DFT results

rev-vdW-DF2//r2SCAN+rVV10 predicts that the etch step (*Br)(*P)GaBr2 → the surface without it + GaBr3(g) (GaBr3 leaving; once the site has reacted with 3 Br2) on clean (110) surface of GaP (1.25 nm² supercell) (remark: not checked against measurements; no saddle was found) has a reaction barrier of 0.92 eV and a maximum energy climb along the path through desorption, from any state to a later one of 0.92 eV.